Simulation summary

AlB2-type titanium diboride, [0001]–[11̄00] shear strain: +3.38% | AM05 | density of states N(E) averaged over approximately EF ± 0.2 eV 0.129 states/eV per atom
PtTaRu₂ (Fm3̄m, cubic) | GGA-PBE | calculated bandgap energy 0.00 eV